DFT results

- monoclinic cadmium lead selenide (CdPbSe2) in No. 12: optB88-vdW (remark: doubtful: it includes the strain energy of another functional's geometry) energy of mixing from PbSe and CdSe in the Fm-3m structure 7.591 meV/atom